Compound  Space group  Theory  Remark  net magnetization [μ_B/atom]
monoclinic Cs₂SrSiS₄  #14  DFT (r2SCAN)  -  0.00
tetragonal ordered Hg₀.₇₅Cd₀.₂₅Au₂O₄  #81  r2SCAN+rVV10  -  0.00
trigonal NdTiTaO₆  #149  r2SCANh  4f moments left out  0.00
Co2GaGe  Fm-3m  DFT (r2SCAN)  -  0.36